DFT results

Formula; System; Method; Remark; W 4f7/2 core-level binding energy (CLBE, Fermi-level reference, aligned to one measured peak) [eV]; Binding energy offset of the tungsten 4f7/2 photoemission peak from the substrate's own peak [eV]
clean W(110) surface; "surface W atom (bonded to 10 W, and to C and Al of the adsorbate; 0.1 Å above the adsorbate-free surface's top heavy atom) beside intact adsorbed AlMe2Cl, adsorption density 0.88 nm⁻²"; RPBE ΔSCF on r2SCAN+rVV10 geometries; "its lab check passed, but had no case like this; at best metastable, as a reacted form is lower"; 31.31; -0.08